DFT results

crystal, symmetry, system, method, result
CaY2Au2CuIn3, "Cm, #8", "platinum at the gold position, 1-in-6 replacement", LDA, electronic DOS in a window of about ±0.4 eV centered on the Fermi energy 0.494 states/eV per atom
LaCu2F6, "C2/m, #12", -, WC, theoretical E_g 0.0 eV